Calculated properties

[r²SCAN] CoNi9Li6O20 (space group C2/m, no. 12): mean atomic volume = 9.2 Å³ per atom
[r2SCAN+rVV10] GeI2Br (space group C2/m, no. 12): formation energy from the elements = -0.41 eV per atom